When trigonal SrMgAg2Al2 intermetallic in P-3m1, no. 164 is calculated with r2SCAN, the optical absorption per unit volume of a small spherical particle in water between 400 and 700 nm is 16 μm²/μm³ and the optical absorption per unit volume of a small spherical particle in water between 700 and 1350 nm is 4.2 μm²/μm³.
We ran r2SCAN on tetragonal Sc3CuAg2 intermetallic in P4/mmm, no. 123 and found that its L* is 67, its a* (CIELAB colour) is 10, its CIE b* is 2 and its C* (CIELAB color) is 11.
We ran r2SCAN on hexagonal lanthanum tin iodide (La5Sn3I) in P63/mcm, no. 193 and found that its electronic DOS at the Fermi energy is 0.41 per eV per atom.
When tetragonal Cs4PoS in P4/mmm, no. 123 is calculated with r2SCAN+rVV10, the valence-band separation Ev1 − Ev2 is 0.00 eV.